Calculated properties

Within ωB97X-D3(BJ), the gas-phase reaction of Rh(hfac)(CO) with CH3OH to give RhH(CH3O)(hfac)(CO) (hfac: hexafluoroacetylacetonate) is found to have a Hirshfeld charge on Rh in the product of 0.47 e.
Within ωB97X-D3(BJ), the gas-phase oxidative addition Rh(acac)(cod) + SiH2Cl2 → Rh(SiH2Cl)(acac)(cod)Cl (acac: acetylacetonate, cod: 1,5-cyclooctadiene) (remark: a species has a lower, rearranged form) is found to have a Hirshfeld charge on Rh in the product of 0.40 e.
the gas-phase oxidative addition Rh(CH2CHCH2)(CO)2 + H2S → RhH(CH2CHCH2)(SH)(CO)2 was studied in ωB97X-D3(BJ) (remark: a species has a lower, rearranged form; the path may end in a higher isomer of the product), where its Hirshfeld charge on Rh in the product equals 0.31 e.